TlYCdTe3 (space group R3m) | r²SCAN+rVV10 | net spin moment 0.00 μB/atom
Sr3LaCo2O8 (space group Amm2) | r²SCAN+U | max. atomic moment 2.84 μB | spontaneous magnetization 0.00 T | energetic preference for ferromagnetism over the lowest-lying alternative ordering -2 meV per magnetic atom; vs experiment: La0.5Sr1.5CoO4 (alloy, K2NiF4 type, I4/mmm): saturation moment per atom 0.071 μB (0 K)
Zr$_2$N$_2$Te (space group P6$_3$/mmc) | r²SCAN+rVV10 | enthalpy of formation -1.71 eV per atom
CuNa$_5$O$_2$S (space group P4/mmm) | r²SCAN+rVV10 | net spin moment 0.00 μB/atom
Ir$_2$BaSe$_4$ (space group P2/m) | HSE06 hybrid DFT | calculated E$_{gap}$ 1.70 eV
V$_2$SrF$_6$ (space group C2/m) | r2SCAN meta-GGA | max. atomic moment 2.22 μB | spontaneous magnetization 0.00 T | energetic preference for ferromagnetism over the lowest-lying alternative ordering -30 meV per magnetic atom
LuCsS$_2$ (space group R$\bar{3}$m) | r2SCAN meta-GGA | volume per atom 27.8 Å³ per atom
TaCuS$_3$ (space group P2$_1$/m) | r2SCAN meta-GGA | B$_0$ 34 GPa
CsCuH2 (space group Immm) | r2SCAN meta-GGA | volume per atom 19.4 Å³ per atom
RhOCl (space group Pmmn) | HSE06 hybrid DFT | calculated E$_{gap}$ 1.73 eV
Ca3Mn5O12 (space group R3) | r2SCAN meta-GGA | mass density 4.40 g/cm3 | signed distance to the hull of all other phases (positive above) 71 meV atom⁻¹ | E$_{coh}$ 5.26 eV per atom
Si$_2$O$_3$ClF (space group P3) | r²SCAN+rVV10 | volume per atom 18.5 Å³ per atom